Calculated properties

Crystal; Space group; Case; Theory; Remark; Result
SiH3CH3* → CH3* + SiH3* on MnP-type RhSi(011) (axes b < a < c), Si termination, 12.6 Si per nm² precoverage; -; 1.58 nm² cell; r²SCAN+rVV10//rev-vdW-DF2; "the same calculation in rev-vdW-DF2 missed its lab check on clean surfaces' barriers; the search may have missed a lower arrangement of the layer; it binds differently on the clean surface"; ΔEa,app (covered − clean), with gas-phase reference states -0.11 eV
Si(001)-2×1 topped by a layer of Ge and otherwise clean; -; "reaction BCl* → B* + Cl* (decomposition of an adsorbed fragment; the group's Cl moves to a surface Ge atom that is two bonds from its site) bridging the two atoms of one dimer (Ge and Ge), 2.36 nm² cell"; r²SCAN+rVV10; "a state with two lone dangling bonds may have a lower, spin-polarized form; the reference surface isn't in its lowest form"; Δμ⊥ of the cell (outward), products adsorbed relative to the surface before the step -0.32 e Å
tungsten; Im-3m; ordered alloy formed by replacing 1 out of every 16 W atoms with Si, neutral W15Si cell of symmetry Pm-3m, in tension along [100], other stresses relaxed; r2SCAN meta-GGA; -; "ε_trans along [010] at ε_axial = +1% -0.3 %; ε_trans along [010] at ε_axial = +2.5% -0.7 %; ε_trans along [010] at ε_axial = +5% -1.4 %; ε_trans along [010] at ε_axial = +7.5% -2.2 %; ε_trans along [010] at ε_axial = +10% -3.0 %; ε_trans along [010] at ε_axial = +12.5% -3.9 %"
perovskite-phase KTaO3 with Na occupying 2 of the K sites in 8 formula units; -; one quasi-random cell, stress-free, space group P4/mmm, pseudocubic axes a ≤ b ≤ c; PBEsol on r²SCAN+rVV10 geometries; "not checked against measurements; its symmetry isn't settled"; "average BEC of Na along a 1.16 e; mean sodium dynamical effective charge along the b axis 1.16 e; average c-axis Born charge of sodium 1.14 e; average BEC of K along a 1.14 e; mean potassium dynamical effective charge along the b axis 1.14 e; average c-axis Born charge of potassium 1.15 e"
substitutional Ni on Si sites at the (112)[1-10] symmetric tilt grain boundary of C11b-MoSi2; -; one solute atom per 0.82 nm²; DFT (PBEsol); not checked against measurements; effect of solute on work of separation, per solute atom, Rice-Wang (positive = cohesion-enhancing, negative = embrittling), ground-state solute site on either fracture surface 0.32 eV
amorphous La2Si2O7; -; reaction Si-O + HCl → Si-Cl + H-O of one molecule with one Si-O bond, at one 1.69 Å bond picked as typical, with the attacked Si bonded to 4 O, and the leaving O to 2 Si and 1 La at angles of 90° and 135° to the bond; PBE0-D3(BJ) on r²SCAN+rVV10 geometries; "not checked against measurements; a learned potential made the glass; other bonds change too; the search is unsure in glasses with a metal; includes a lasting rearrangement of the glass"; insertion energy of the intact molecule from the gas phase to a site beside the bond in the empty glass 3.26 eV
gas-phase reaction MgCp(SiMe3) → MgCp + SiMe3; -; -; a collision-limit estimate on r²SCAN-D4//PBE0-D3(BJ); not checked against measurements; "maximum possible log10 k∞ at 300 °C, k∞ in s⁻¹ -1.9; maximum possible log10 k∞ at 400 °C, k∞ in s⁻¹ 1.1"
isolated Mn(ads) at step B (triangular microfacet) of Pt(111); -; -; transition-state theory on r²SCAN+rVV10 with PBEsol's prefactor; "this method missed its lab check on barriers; the slab's magnetism may be an artefact"; "jump rate per path parallel to the step at its foot, 25 °C 1.3e+07 s⁻¹; jump rate per path parallel to the step at its foot, 100 °C 1.5e+08 s⁻¹; jump rate per path parallel to the step at its foot, 250 °C 2.3e+09 s⁻¹; jump rate per path parallel to the step at its foot, 400 °C 1.1e+10 s⁻¹"